DFT results

Crystal, System, Method, Remark, Highest phonon wavenumber at q = 0 (without LO–TO splitting) [cm⁻¹]
ilmenite-type SnZnO3, under biaxial strain of +1% in the (0001) plane, PBEsol, without LO-TO splitting, 594
B32 AlLi, uniaxial [001] strain of +1%, PBE, without LO-TO splitting, 359